DFT results

We ran HSE on a gallium atom occupying an aluminum lattice site paired with a silicon atom occupying an aluminum lattice site in alpha-alumina (charge 0, spin 1/2, about C3 symmetry, nucleus: O with 3 Al at 1.81 to 1.91 Å and 1 Ga at 1.96 Å, 1.96 Å from the atom with the most spin, mean of 3 alike) (remark: this charge is never the stable one) and found that its principal component of A(¹⁷O) with the smallest absolute value is -151 MHz, its ¹⁷O A-tensor eigenvalue of intermediate magnitude is -151 MHz, its largest-magnitude principal value of the ¹⁷O hyperfine tensor is -204 MHz and its A_iso^core(¹⁷O) is 11.6 MHz.
When a hafnium atom occupying a lanthanum lattice site paired with the oxygen vacancy in hexagonal lanthanum oxide (charge 0, spin 1/2, on the O site with 4 La at a mean 2.39 Å, about Cs symmetry, nucleus: O with 1 Hf at 2.04 Å and 3 La at 2.38 to 2.47 Å, 2.45 Å from the atom with the most spin, mean of 2 alike) is calculated with HSE (remark: this charge is never the stable one), the principal component of A(¹⁷O) with the smallest absolute value is 1.97 MHz, the ¹⁷O A-tensor eigenvalue of intermediate magnitude is 2.56 MHz, the largest-magnitude principal value of the ¹⁷O hyperfine tensor is -8.92 MHz and the A_iso^core(¹⁷O) is 2.53 MHz.
We ran HSE on the oxygen vacancy in zirconium silicate [I4_1/amd] (charge +1, spin 1/2, about Cs symmetry, nucleus: O with 1 Si at 1.63 Å and 2 Zr at 2.16 to 2.23 Å, 3.51 Å from the atom with the most spin, mean of 2 alike) (remark: this charge is never the stable one) and found that its principal component of A(¹⁷O) with the smallest absolute value is -2.66 MHz, its ¹⁷O A-tensor eigenvalue of intermediate magnitude is -2.76 MHz, its largest-magnitude principal value of the ¹⁷O hyperfine tensor is -9.84 MHz and its A_iso^core(¹⁷O) is 1.71 MHz.
We ran HSE on a niobium atom occupying a hafnium lattice site paired with the oxygen vacancy in monoclinic hafnium oxide [P2_1/c] (charge -1, spin 1, on the O site with 4 Hf at a mean 2.20 Å, about C1 symmetry, nucleus: O with 3 Hf at 2.14 to 2.17 Å and 1 Nb at 2.24 Å, 2.24 Å from the atom with the most spin) and found that its principal component of A(¹⁷O) with the smallest absolute value is 0.44 MHz, its ¹⁷O A-tensor eigenvalue of intermediate magnitude is -2.29 MHz, its largest-magnitude principal value of the ¹⁷O hyperfine tensor is 4.72 MHz and its A_iso^core(¹⁷O) is 1.01 MHz.
When a calcium atom occupying a zirconium lattice site in m-zirconia (charge -1, spin 1/2, about C1 symmetry, nucleus: O with 3 Zr at 2.05 to 2.22 Å, 2.68 Å from the atom with the most spin) is calculated with HSE (remark: this charge is never the stable one), the principal component of A(¹⁷O) with the smallest absolute value is -1.80 MHz, the ¹⁷O A-tensor eigenvalue of intermediate magnitude is -2.25 MHz, the largest-magnitude principal value of the ¹⁷O hyperfine tensor is -31.6 MHz and the A_iso^core(¹⁷O) is 8.28 MHz.
We ran HSE on an iron atom occupying a gallium lattice site paired with a lithium atom occupying a gallium lattice site in β-gallium oxide [C2/m] (charge -1, spin 2, on the Ga site with 4 O at a mean 1.84 Å and the Ga site with 6 O at a mean 2.00 Å, about C1 symmetry, nucleus: O with 3 Ga at 1.86 to 2.07 Å and 1 Fe at 2.12 Å, 2.12 Å from the atom with the most spin) and found that its principal component of A(¹⁷O) with the smallest absolute value is -6.80 MHz, its ¹⁷O A-tensor eigenvalue of intermediate magnitude is -7.62 MHz, its largest-magnitude principal value of the ¹⁷O hyperfine tensor is -15.1 MHz and its A_iso^core(¹⁷O) is 1.57 MHz.
We ran HSE on a nitrogen atom occupying an oxygen lattice site paired with an yttrium atom occupying a hafnium lattice site in ordered Hf0.5Zr0.5O2 [Pc] (polar orthorhombic phase, Hf and Zr in alternate (001) planes, charge +3, spin 1/2, on the O site with 2 Hf and 1 Zr at a mean 2.11 Å, about C1 symmetry, nucleus: O with 2 Zr at 2.02 to 2.20 Å and 1 Hf at 2.13 Å, 3.25 Å from the atom with the most spin) and found that its principal component of A(¹⁷O) with the smallest absolute value is -1.28 MHz, its ¹⁷O A-tensor eigenvalue of intermediate magnitude is -1.31 MHz, its largest-magnitude principal value of the ¹⁷O hyperfine tensor is -6.01 MHz and its A_iso^core(¹⁷O) is 1.08 MHz.
We ran HSE on an aluminum atom occupying a silicon lattice site paired with a lithium interstitial in low quartz (silica) (charge +1, spin 1/2, about C1 symmetry, nucleus: O with 2 Si at 1.60 to 1.64 Å, 2.52 Å from the atom with the most spin) (remark: HSE06, which gave the structure, may spread the hole too far) and found that its principal component of A(¹⁷O) with the smallest absolute value is 2.48 MHz, its ¹⁷O A-tensor eigenvalue of intermediate magnitude is 2.70 MHz, its largest-magnitude principal value of the ¹⁷O hyperfine tensor is -47.3 MHz and its A_iso^core(¹⁷O) is 13.7 MHz.
We ran HSE on an aluminum atom occupying a germanium lattice site paired with a hafnium atom occupying a germanium lattice site in alpha-quartz germanium dioxide (charge 0, spin 1/2, about C1 symmetry, nucleus: O with 1 Al at 1.81 Å and 1 Hf at 2.03 Å, with the most spin) (remark: HSE06, which gave the structure, may spread the hole too far) and found that its principal component of A(¹⁷O) with the smallest absolute value is 62.1 MHz, its ¹⁷O A-tensor eigenvalue of intermediate magnitude is 63.3 MHz, its largest-magnitude principal value of the ¹⁷O hyperfine tensor is -253 MHz and its A_iso^core(¹⁷O) is 88.9 MHz.
We ran HSE on a zinc atom occupying an yttrium lattice site in cubic yttrium oxide [Ia-3] (charge 0, spin 1/2, on the Y site with 6 O at a mean 2.28 Å, about C1 symmetry, nucleus: O with 4 Y at 2.26 to 2.37 Å, 2.79 Å from the atom with the most spin) (remark: a lower, rearranged state exists) and found that its principal component of A(¹⁷O) with the smallest absolute value is -1.30 MHz, its ¹⁷O A-tensor eigenvalue of intermediate magnitude is -1.46 MHz, its largest-magnitude principal value of the ¹⁷O hyperfine tensor is -36.9 MHz and its A_iso^core(¹⁷O) is 10.0 MHz.
We ran HSE on a titanium atom occupying a hafnium lattice site paired with the silicon vacancy in zircon-type hafnium silicate (charge -3, spin 1/2, about Cs symmetry, nucleus: O with 1 Si at 1.62 Å and 2 Hf at 2.26 to 2.27 Å, 2.21 Å from the atom with the most spin) and found that its principal component of A(¹⁷O) with the smallest absolute value is -69.4 MHz, its ¹⁷O A-tensor eigenvalue of intermediate magnitude is -69.7 MHz, its largest-magnitude principal value of the ¹⁷O hyperfine tensor is -112 MHz and its A_iso^core(¹⁷O) is 10.2 MHz.
When a silver atom occupying a zinc lattice site paired with the zinc vacancy in B4 zinc oxide (charge 0, spin 1/2, about Cs symmetry, nucleus: O with 4 Zn at 1.98 Å, 2.98 Å from the atom with the most spin) is calculated with HSE, the principal component of A(¹⁷O) with the smallest absolute value is 1.41 MHz, the ¹⁷O A-tensor eigenvalue of intermediate magnitude is 1.46 MHz, the largest-magnitude principal value of the ¹⁷O hyperfine tensor is -16.2 MHz and the A_iso^core(¹⁷O) is 4.84 MHz.
When a boron atom occupying a magnesium lattice site paired with a nitrogen atom occupying an oxygen lattice site in rock salt magnesium oxide (charge -1, spin 1/2, about Cs symmetry, nucleus: O with 5 Mg at 1.97 to 2.05 Å, 2.89 Å from the atom with the most spin) is calculated with HSE (remark: this charge is never the stable one), the principal component of A(¹⁷O) with the smallest absolute value is -30.8 MHz, the ¹⁷O A-tensor eigenvalue of intermediate magnitude is -30.9 MHz, the largest-magnitude principal value of the ¹⁷O hyperfine tensor is -43.7 MHz and the A_iso^core(¹⁷O) is 2.77 MHz.
When a nickel atom occupying a tin lattice site in rutile tin dioxide [P4_2/mnm] (charge +1, spin 1/2, about C2v symmetry, nucleus: O with 1 Ni at 1.91 Å and 2 Sn at 2.09 to 2.11 Å, 2.66 Å from the atom with the most spin, mean of 4 alike) is calculated with HSE, the principal component of A(¹⁷O) with the smallest absolute value is 1.55 MHz, the ¹⁷O A-tensor eigenvalue of intermediate magnitude is 2.66 MHz, the largest-magnitude principal value of the ¹⁷O hyperfine tensor is -12.7 MHz and the A_iso^core(¹⁷O) is 3.46 MHz.